compound; symmetry; functional; result
MgPd4Zn2Ge; P4/mmm; DFT-r2SCAN; "size of the Pd NMR quadrupolar coupling CQ 10.4 MHz; maximum palladium nuclear quadrupole resonance (NQR) frequency 3.03 MHz; Vzz(Ge) 1.10 ×10²¹ V/m²; ηQ(Ge) 0.00; size of the Ge NMR quadrupolar coupling CQ 5.20 MHz; maximum germanium nuclear quadrupole resonance (NQR) frequency 0.867 MHz"
Fr2KCrCl6; Fm-3m; r2SCAN+U+rVV10; "size of the Cl NMR quadrupolar coupling CQ 22.7 MHz; maximum chlorine nuclear quadrupole resonance (NQR) frequency 11.4 MHz"